DFT results

Formula	Space group	Case	Theory	G_0W_0(r²SCAN) QP spectral weight Z at the Fermi energy	Band narrowing at EF from r2SCAN to G0W0 [%]	Occupied bandwidth from G₀W₀ on top of r²SCAN [eV]
Ba5SbTe2I2	C2/m, #12	start: r²SCAN	G0W0 from r2SCAN	0.658	-4	0.54
W2As3	C2/m, #12	start: r²SCAN	G0W0 from r2SCAN	0.72	-1	7.38
bcc Fe	Im-3m	start: r²SCAN	G0W0 from r2SCAN	0.64	12	9.04